Simulation summary

| Compound | Case | Method | Remark | Surface excess energy per unit area relative to the parent crystal and gaseous HCl at 0 K, averaged over both sides [J m-2] | Energy above the monoclinic bulk (space group P21/c), with HCl referenced to the free molecule at 0 K [meV per cation] |
|---|---|---|---|---|---|
| freestanding (001)-oriented Hf0.5Zr0.5O2 thin film 6 cation layers thick, cut from the ferroelectric orthorhombic Pca2_1 phase | slab with 1 HCl taken up per side in a 26 Å² cell, c as the polar axis, Hf planes alternating with Zr planes, positive/negative faces defined as cut | LDA on r2SCAN+rVV10 geometries | not checked against measurements; the film left that phase as it relaxed, and what it became depends on the search | 0.306 | 128.0 |